DFT results

Crystal	Space group	Case	Theory	Incompressibility [GPa]
rhodium palladium nickel germanide RhPdNi2Ge2	P4mm	-	MACE-MPA-0 (machine-learned potential)	165
SrHfTeO6	P312	on the lattice of SrPtTeO6	N12	113
Au-In-Pb compound Au2In4Pb	I4mm	-	PET-OMAD-S (machine-learned potential)	51
sodium mercury gallium oxide NaHg2GaO4	I-42m	-	PBEsol	79
SrPbTeO6	P312	-	MACE-MPA-0 (machine-learned potential)	79
Ga2AlAs3	Cm	-	PBEsol	70
Hg4ZnSeTe4	I-4m2	-	PET-OMAD-S (machine-learned potential)	44
Na3Cu3P2S8	P1	-	PET-OMat-S (machine-learned potential)	42
mercury cadmium telluride HgCd2Te3	Imm2	-	PET-OMAD-S (machine-learned potential)	40
beryllium mercury sulfide BeHg3S4	P-43m	-	r2SCAN	67
Fe-Pt-Co compound FePt2Co	Pmmm	-	rVV10	200
Gd2HfN2S2	I4/mmm	-	MACE-MPA-0 (machine-learned potential)	135